First-principles data

crystal, system, method, remark, result
low-density non-crystalline InGaZnO4 (mass density 5.53 g/cm³), "O atom (bonded to 2 In and 2 Ga at 1.89 to 2.30 Å), non-defective cell, melt-quench realization 7", LAK on r²SCAN geometries, such values missed their lab check; a learned potential made the glass, quadrupole coupling C_Q of ¹⁷O 3.07 MHz
an N vacancy near the interface of pseudomorphic Al0.5Ga0.5N on GaN(0001), "1.0 Å into the Al0.5Ga0.5N from interface 1, the Ga face, (0001), of GaN against Al0.5Ga0.5N, at a site bonded to 1 Al + 3 Ga", DFT-HSE06, one site in one model; one charge is only metastable; this method missed its lab check, transition level above valence band of GaN (0/-1) 3.31 eV; transition level below conduction band of GaN (0/-1) -0.09 eV; transition level above valence band of Al0.5Ga0.5N (0/-1) 3.64 eV; transition level below conduction band of Al0.5Ga0.5N (0/-1) 0.51 eV
isolated Ti adatom on an unsupported 1T-SnSe2 monolayer, -, DFT-HSE06, "the same atoms are lower as another defect; such sites, shapes and spins missed their lab check", "net spin moment (charge +2) 0.0 μB; distance from the Ti atom to its nearest neighbour, Se (charge +2) 2.38 Å; height of the Ti atom above the sheet's outer atomic plane (charge +2) 0.54 Å; Bader charge of the Ti atom (charge +2) 1.55 e; net spin moment (charge +1) 1 μB; distance from the Ti atom to its nearest neighbour, Se (charge +1) 2.37 Å"
the gas-phase dissociative ionization e⁻ + LaMe2(OH) → LaMe2⁺ + OH + 2 e⁻, -, CCSD(T)//ωB97X-D3(BJ), not checked against measurements, thermochemical threshold energy at 0 K 10.55 eV